Computed values

Q: What does r2SCAN meta-GGA give for Tb5AgTl4 (P4/mmm)?
A: The calculated density is 10.82 g cm⁻³, the ΔE vs. competing phases is 19 meV per atom and the total density of states (TDOS) at EF is 0.72 per eV per atom.